{"compound": "BaMn2Ge2", "space_group": "I4/mmm", "system": "spins alternating (110) planes", "method": "rVV10", "calculated band gap E_g [eV]": 0.0}
{"compound": "intermetallic Ag2AuCu5", "space_group": "Imma", "method": "DFT (PBEsol)", "electronic density of states near the Fermi level (within about 0.4 eV) [states/eV per atom]": 0.272, "configurational energy (Cmmm ordering taken as zero) [meV atom⁻¹]": -9.341}
{"compound": "yttrium zirconium germanide (YZrGe)", "space_group": "I4/mmm", "method": "PET-MAD-S 1.6 (machine-learned potential)", "G_H [GPa]": 47.26, "polycrystalline Young's modulus (Hill) [GPa]": 117.4, "C11 [GPa]": 116.9, "C12 [GPa]": 55.17, "C13 [GPa]": 48.44, "C33 [GPa]": 148.3}
{"compound": "MnHgTe2", "space_group": "R-3m", "system": "spins parallel", "method": "HSE06 hybrid DFT", "calculated band gap E_g [eV]": 0.0}
{"compound": "intermetallic MgHf2Ni9", "space_group": "P4/mmm", "method": "PET-OMat-S (machine-learned potential)", "G_H [GPa]": 79.77, "polycrystalline Young's modulus (Hill) [GPa]": 205.4, "C11 [GPa]": 235.0, "C12 [GPa]": 124.6, "C13 [GPa]": 127.3, "C33 [GPa]": 221.8}
{"compound": "TaV5C4", "space_group": "P4/m", "method": "DFT (PBEsol)", "incompressibility [GPa]": 302}
{"compound": "intermetallic Ag3HfRh8", "space_group": "P3m1", "method": "r2SCAN meta-GGA", "mass per unit volume [g/cm3]": 11.71, "mean nearest-neighbour distance [angstrom]": 2.656, "lattice parameter a [angstrom]": 5.108, "c-axis lattice parameter [angstrom]": 8.318, "mean bond length between the Ag site and its 16 nearest neighbours [angstrom]": 3.021}
{"compound": "cesium vanadium chloride (CsVCl6)", "space_group": "R-3m", "method": "r2SCAN meta-GGA", "electron effective mass m* [m0]": 1.33}